Calculated properties

Cl at the Σ3 symmetric tilt boundary with (112) boundary plane and [1-10] tilt axis in fcc Ir (substitutional at an Ir site 1.1 Å from the GB plane, one solute per 0.72 nm²) was studied in r2SCAN (remark: this method missed its lab check), where its energy of the segregated solute minus that of the solute on a substitutional site in bulk Ir equals -0.86 eV.